r2SCAN+SOC run on monoclinic Ti₂TaW₂Mo₄ (100) (C2/m, No. 12), 6.4 Å film finished: DOS within ~0.2 eV of EF = 0.874 states/eV per atom
LDA run on orthorhombic Zr₄Co (Ibam, No. 72) finished: DOS within ~0.2 eV of EF = 1.389 states/eV per atom
LDA run on tetragonal VCo₄Al₅ (110) (P4/mmm, No. 123), 7.9 Å film finished: DOS within ~0.2 eV of EF = 0.724 states/eV per atom
PBEsol run on monoclinic PdAu₂Sn₆ (100) (C2/m, No. 12), 15.1 Å film finished: DOS within ~0.2 eV of EF = 0.509 states/eV per atom
HISS+SOC run on orthorhombic HfZrBi (010) (Pnma, No. 62), 7.8 Å film finished: DOS within ~0.2 eV of EF = 0.755 states/eV per atom
vdW-DF3-opt2 run on D019 Ni₃Sn (10-10), 13.6 Å film finished: DOS within ~0.2 eV of EF = 0.900 states/eV per atom
TASK run on rhombohedral LaY₄ (10-11) (R-3m, No. 166), 9.2 Å film finished: DOS within ~0.2 eV of EF = 1.548 states/eV per atom
PBEsol run on monoclinic CoNi₂Al₄ (001) (C2/m, No. 12), 12.4 Å film finished: DOS within ~0.2 eV of EF = 0.593 states/eV per atom
SOGGA run on tetragonal Zr₂VSi₂ (P4/mbm, No. 127) finished: DOS within ~0.2 eV of EF = 0.587 states/eV per atom
r2SCAN run on cubic Ti₃Sb (111) (Pm-3m, No. 221), 7.1 Å film finished: DOS within ~0.2 eV of EF = 1.280 states/eV per atom
LDA run on trigonal NbTi₂C₃ (P-3m1, No. 164) finished: DOS within ~0.2 eV of EF = 0.283 states/eV per atom
BEEF-vdW run on hexagonal Zr₃Ir₂PdAl₃ (10-10) (P-62m, No. 189), 18.5 Å film finished: DOS within ~0.2 eV of EF = 0.625 states/eV per atom